Simulation summary

r2SCAN+rVV10 predicts that monoclinic C13H9BrN4 in Cc has a mean electron mass of 5.30 electron masses. r2SCAN+rVV10 gives monoclinic SbClF3 in Pm a mean electron mass of 0.87 electron masses. r2SCAN meta-GGA gives orthorhombic SrCaTi2O6 in Pmc2_1 a mean electron mass of 1.00 electron masses. r2SCAN+rVV10 gives KCeGeS4 in P21 a mean electron mass of 32.00 electron masses. r2SCAN+rVV10 gives Cs2SiTeS2 in C2/m a mean electron mass of 1.80 electron masses. r2SCAN+U gives trigonal In2WO4 in P-3m1 a mean electron mass of 1.70 electron masses. r2SCAN+rVV10 predicts that trigonal LiInPaCl6 in P-31c has a mean electron mass of 35.00 electron masses. r2SCAN+rVV10 gives monoclinic C13H16O2 in P2_1 a mean electron mass of 12.00 electron masses. r2SCAN+rVV10 gives triclinic Y6RuBr10 in P-1 a mean electron mass of 9.10 electron masses. r2SCAN meta-GGA gives tetragonal LiMg4V3O12 in I-42d a mean electron mass of 12.00 electron masses. r2SCAN meta-GGA predicts that tetragonal Li2EuGeSe4 in I-42m has a mean electron mass of 0.49 electron masses. r2SCAN+U gives orthorhombic Ni5HfO4(BO3)2 in Pnma a mean electron mass of 8.30 electron masses. r2SCAN+U predicts that monoclinic K3Ti8O17 in Cm has a mean electron mass of 3.20 electron masses. r2SCAN meta-GGA gives Li2PaNpN4 in I-4m2 a mean electron mass of 5.50 electron masses. r2SCAN+rVV10 predicts that monoclinic C17H13N in C2/c has a mean electron mass of 3.00 electron masses. r2SCAN meta-GGA predicts that orthorhombic K2Zn5As4 in Cmcm has a mean electron mass of 0.17 electron masses.